Computed values

crystal	space group	theory	remark	ħω_p of the lowest plasmon (most conductive polarisation or polarisation average) [eV]
LiCuAl2	P-3m1	r2SCAN, for the best-conducting or the mean polarisation	above a zero of ε1 at 1.69 eV that is too damped to count	15.31
Ag3Mg5Sb	P6_3/mcm	r2SCAN, for the best-conducting or the mean polarisation	-	11.30